First-principles data

With PBEsol, we obtain for NbZrO₄ (P4̄m2, No. 115) a N(E) within ~0.2 eV of E_F of 0.633 states/eV per atom.